{"compound": "Cd2SeTe", "space_group": "P-4m2", "system": "neutral antisite Te on the Se sublattice, 32-atom host supercell, chemical potentials taken from the elemental phases", "method": "PBEsol", "E_form [eV]": 0.3}
{"compound": "W3Ge2Si4", "space_group": "I4/mmm", "system": "neutral Si vacancy (next to 4 Ge, 1 Si and 5 W), 36-atom host supercell, chemical potentials taken from the elemental phases", "method": "PBEsol", "remark": "doubtful: it includes the strain energy of another functional's geometry", "E_form [eV]": 2.1}
{"compound": "rhombohedral GeSe", "system": "neutral Ge vacancy, Ge-rich limit, 32-atom supercell", "method": "MACE-MPA-0 (machine-learned potential)", "E_form [eV]": 0.0}
{"compound": "MoWS3Te", "space_group": "P3m1", "system": "neutral antisite S on the Mo sublattice (site 1 of 2), 36-atom host supercell, chemical potentials taken from the elemental phases", "method": "r2SCAN", "remark": "doubtful: it includes the strain energy of another functional's geometry", "E_form [eV]": 6.4}
{"compound": "In5P3Sb2", "space_group": "Cm", "system": "neutral P vacancy (site 3 of 3), 30-atom host supercell, chemical potentials taken from the elemental phases", "method": "PET-MAD-S 1.6 (machine-learned potential)", "E_form [eV]": 2.7}
{"compound": "PbNi4CaSi2", "space_group": "P-6m2", "system": "neutral antisite Si on the Pb sublattice, 32-atom host supercell, chemical potentials taken from the elemental phases", "method": "PBEsol", "E_form [eV]": -0.4}
{"compound": "θ-Al2O3", "system": "neutral O vacancy (site 2 of 3), Al-rich limit, 30-atom supercell", "method": "PET-OMat-S (machine-learned potential)", "E_form [eV]": 1.1}
{"compound": "Al5InN6", "space_group": "P2/m", "system": "neutral Al vacancy (site 2 of 3), 24-atom cell, from the pure elements", "method": "LAK", "remark": "doubtful: it includes the strain energy of another functional's geometry", "E_form [eV]": 7.2}
{"compound": "Ge5SiN8", "space_group": "F-43m", "system": "neutral N vacancy (next to 3 Ge and 1 Si), 28-atom host supercell, chemical potentials taken from the elemental phases", "method": "PBE+D3(BJ)", "remark": "doubtful: it includes the strain energy of another functional's geometry", "E_form [eV]": 3.3}
{"compound": "ZrTaS4", "space_group": "P2/m", "system": "neutral Ta vacancy, 24-atom host supercell, chemical potentials taken from the elemental phases", "method": "LDA", "remark": "doubtful: it includes the strain energy of another functional's geometry", "E_form [eV]": 4.6}
{"compound": "VGe3", "space_group": "Pm-3n", "system": "neutral H interstitial, Ge-rich limit, 32-atom supercell", "method": "MACE-MPA-0 (machine-learned potential)", "E_form [eV]": 0.8}
{"compound": "SiGe", "space_group": "Pmma", "system": "neutral Si-on-Ge antisite, 32-atom cell, Ge-rich", "method": "PBE", "remark": "doubtful: it includes the strain energy of another functional's geometry", "E_form [eV]": -0.1}
{"compound": "GeSi3O8", "space_group": "C2/m", "system": "neutral Si vacancy (site 2 of 2), 36-atom host supercell, chemical potentials taken from the elemental phases", "method": "PBE+D3", "remark": "doubtful: it includes the strain energy of another functional's geometry", "E_form [eV]": 14.1}
{"compound": "Al3GaO6", "space_group": "R3", "system": "neutral antisite Ga on the Al sublattice (site 1 of 3), 40-atom host supercell, chemical potentials taken from the elemental phases", "method": "PBE", "E_form [eV]": 3.1}
{"compound": "Ag4KCsCl4IBr", "space_group": "Pm", "system": "neutral O interstitial, 24-atom host supercell, chemical potentials taken from the elemental phases", "method": "MACE-MPA-0 (machine-learned potential)", "E_form [eV]": 0.5}
{"compound": "In4NPAs2", "space_group": "P1", "system": "neutral O interstitial, 32-atom cell, from the pure elements", "method": "PBEsol", "remark": "doubtful: it includes the strain energy of another functional's geometry", "E_form [eV]": -1.9}